Computed values

Calculations on an O atom (bonded to 1 In, 1 Ga and 2 Zn; 3.28 Å from the defect) at an O vacancy (charge 0; the missing O was bonded to 3 In; nearest metals In at 1.8 Å, In at 2.3 Å, In at 2.3 Å, Ga at 3.6 Å and Zn at 3.6 Å) in amorphous InGaZnO4 of low density (5.53 g/cm³) with HSE06 on r2SCAN geometries (remark: such values missed their lab check; a learned potential made the glass; the sign means little, as η is near 1) yield a quadrupole coupling C_Q of ¹⁷O of 2.19 MHz.